First-principles data

DFT-PBEsol predicts that the (10-10) surface of BaNi2Si (space group R-3m) (11.6 Å film) has a calculated energy band gap of 0.00 eV.
DFT-HSE06 predicts that tetragonal ordered AlTe₀.₅S₀.₅ (space group P4/mmm, no. 123) has a calculated energy band gap of 0.00 eV.